DFT results

GdCo2RhB2 (space group Cmmm) was studied in PBEsol, where its mean linear thermal expansion at 300 K in the full quasi-harmonic approximation by PBEsol equals 8.0 10⁻⁶/K and its share of the other modes' expansion at 300 K that stiffening modes cancel, by PBEsol equals 4 %.
Within PBEsol, Nd4N3S (space group Pm-3m) is found to have a mean linear thermal expansion at 300 K in the full quasi-harmonic approximation by PBEsol of 18.2 10⁻⁶/K and a share of the other modes' expansion at 300 K that stiffening modes cancel, by PBEsol of 0.0 %.